Calculated properties

Formula & Theory & Remark & Result \\
\hline
Li(110) on a NiAl(110) substrate & r²SCAN+rVV10 & - & ideal work of separation (W$_{sep}$) 1.92 J m⁻²; closest atomic contact across the interface 2.39 angstrom; ΔΦ (film relative to the substrate) -1.68 eV \\
CuAl$_{2}$(110) on a Ti$_{3}$AlC$_{2}$(0001) substrate & r²SCAN+rVV10 & - & ideal work of separation (W$_{sep}$) 3.60 J m⁻²; closest atomic contact across the interface 2.63 angstrom; ΔΦ (film relative to the substrate) -0.377 eV \\
R-3m Sr3V2O8(01-12) on Cmc21 Y3GaO6(110) & r²SCAN+rVV10 & - & ideal work of separation (W$_{sep}$) 1.51 J m⁻²; closest atomic contact across the interface 2.17 angstrom; interface dipole -0.0677 eV \\
NbPd$_{3}$(112) on a FeNi$_{3}$(110) substrate, lattice match 2 & r²SCAN+rVV10 & - & ideal work of separation (W$_{sep}$) 4.24 J m⁻²; closest atomic contact across the interface 2.44 angstrom; ΔΦ (film relative to the substrate) 0.523 eV \\
Si$_{2}$N$_{2}$O(010) on an Ag$_{2}$SO$_{4}$(001) substrate, lattice match 2 & r²SCAN+rVV10 & - & ideal work of separation (W$_{sep}$) 1.85 J m⁻²; closest atomic contact across the interface 1.72 angstrom; interface dipole 0.215 eV \\
Al(111) on a Ca$_{2}$Sn(100) substrate & r²SCAN+rVV10 & this method failed a lab check: work of separation & ideal work of separation (W$_{sep}$) 1.06 J m⁻² \\
LaScO$_{3}$(100) on a Cu$_{3}$NbS$_{4}$(110) substrate & r²SCAN+rVV10 & - & ideal work of separation (W$_{sep}$) 0.825 J m⁻²; closest atomic contact across the interface 1.82 angstrom; interface dipole -2.32 eV \\
P6/mmm YSi2(10-10) on Fm-3m Au(110), fit 4 & r²SCAN+rVV10 & - & ideal work of separation (W$_{sep}$) 2.65 J m⁻²; closest atomic contact across the interface 2.43 angstrom; ΔΦ (film relative to the substrate) -0.503 eV \\
RuSb$_{2}$(110) on a Ge(110) substrate & r²SCAN+rVV10 & - & ideal work of separation (W$_{sep}$) 1.46 J m⁻²; closest atomic contact across the interface 2.56 angstrom; interface dipole -0.229 eV \\
rhombohedral Al$_{2}$O$_{3}$(01-12) on a SrCaSi(100) substrate, lattice match 2 & r²SCAN+rVV10 & - & ideal work of separation (W$_{sep}$) 1.03 J m⁻²; closest atomic contact across the interface 2.41 angstrom; interface dipole 1.08 eV \\
NiS(02-21) on an InBO$_{3}$(10-11) substrate & r²SCAN+rVV10 & this method failed a lab check: work of separation & ideal work of separation (W$_{sep}$) 0.748 J m⁻² \\
Mg(0001) on a Nb(111) substrate, lattice match 4 & r²SCAN+rVV10 & - & ideal work of separation (W$_{sep}$) 2.40 J m⁻²; closest atomic contact across the interface 2.87 angstrom; ΔΦ (film relative to the substrate) -0.0839 eV \\
monoclinic HfO$_{2}$(111) on a KrF$_{2}$(101) substrate & r²SCAN+rVV10 & - & ideal work of separation (W$_{sep}$) 0.936 J m⁻²; closest atomic contact across the interface 1.94 angstrom; interface dipole -1.00 eV \\
Li(100) on a NbAs$_{2}$(20-1) substrate & r²SCAN+rVV10 & - & ideal work of separation (W$_{sep}$) 2.22 J m⁻²; closest atomic contact across the interface 2.38 angstrom; ΔΦ (film relative to the substrate) -1.97 eV \\
P-3m1 Ta2C(0001) on Pna21 CdP2(100) & r²SCAN+rVV10 & this method failed a lab check: work of separation & ideal work of separation (W$_{sep}$) 2.49 J m⁻² \\
PtSn(10-10) on a ZrB$_{12}$(100) substrate & r²SCAN+rVV10 & - & ideal work of separation (W$_{sep}$) 1.83 J m⁻²; closest atomic contact across the interface 2.32 angstrom; ΔΦ (film relative to the substrate) -0.323 eV \\
ZnCl$_{2}$(010) on a CaHBr(001) substrate & r²SCAN+rVV10 & - & ideal work of separation (W$_{sep}$) 0.173 J m⁻²; closest atomic contact across the interface 3.32 angstrom; interface dipole 0.0857 eV \\
AgGaS$_{2}$(110) on a MgGeP$_{2}$(110) substrate & r²SCAN+rVV10 & - & ideal work of separation (W$_{sep}$) 1.56 J m⁻²; closest atomic contact across the interface 2.31 angstrom; interface dipole 0.343 eV \\
BaF$_{2}$(111) on a triclinic HfZrO$_{4}$(001) [baddeleyite (001)] substrate & r²SCAN+rVV10 & - & ideal work of separation (W$_{sep}$) 1.27 J m⁻²; closest atomic contact across the interface 2.15 angstrom; interface dipole -2.38 eV \\
NiSb(10-10) on a Co$_{2}$B(101) substrate & r²SCAN+rVV10 & - & ideal work of separation (W$_{sep}$) 2.31 J m⁻²; closest atomic contact across the interface 2.00 angstrom; ΔΦ (film relative to the substrate) 0.262 eV \\
YCo$_{5}$(11-21) on an AlTaO$_{4}$(010) substrate & r²SCAN+rVV10 & this method failed a lab check: work of separation & ideal work of separation (W$_{sep}$) 1.79 J m⁻² \\
Sb$_{2}$Te$_{3}$(0001) on a CdP$_{2}$(100) substrate & r²SCAN+rVV10 & - & ideal work of separation (W$_{sep}$) 0.401 J m⁻²; closest atomic contact across the interface 2.95 angstrom; interface dipole -0.106 eV \\
cubic C(111) on a MgF$_{2}$(110) substrate & r²SCAN+rVV10 & - & ideal work of separation (W$_{sep}$) 0.285 J m⁻²; closest atomic contact across the interface 2.61 angstrom; interface dipole -1.10 eV \\
PtSi(011) on a CsH(100) substrate & r²SCAN+rVV10 & this method failed a lab check: work of separation & ideal work of separation (W$_{sep}$) 1.02 J m⁻² \\